compound & space group & case & theory & remark & ΔE$_f$ [eV/atom] \\
\hline
In4P2BiSb & Pm & Pm order with 83% unlike pairs & PET-MAD-S 1.6 (machine-learned potential) & - & -0.20 \\
hafnium copper silver sulfide Hf$_3$Cu$_2$AgS$_8$ & R$\bar{3}$m, No. 166 & - & r2SCAN & - & -1.23 \\
Sr$_4$PBiO & I4mm, No. 107 & - & HSE06 & - & -1.63 \\
Au6Si & R-3m & - & PBEsol & - & 0.08 \\
calcium magnesium aluminum oxide CaMgAl$_2$O$_5$ & Cm, No. 8 & - & r2SCAN & doubtful: it includes the strain energy of another functional's geometry & -3.20 \\
Nb-Au-Mg compound NbAuMg & P6$_3$/mmc, No. 194 & - & SCAN & - & -0.29 \\
Ni-Ag-Cu compound Ni$_3$Ag$_2$Cu$_2$ & C2/m, No. 12 & - & PBEsol & - & 0.12 \\
ZrTiAs2Se2 & C2/m & - & r2SCAN & - & -1.12 \\